PET-OMAD-S (machine-learned potential) predicts that Sc₆MoAs₂ (P-62m, hexagonal) has an elastic tensor component C44 of 60.19 GPa, an isotropic Poisson ratio (VRH) of 0.282, a longitudinal wave speed cL in a polycrystal of 5.320 km/s, a speed of sound (shear waves, polycrystal) of 2.930 km/s and a θD from the mean sound velocity of 359.1 K.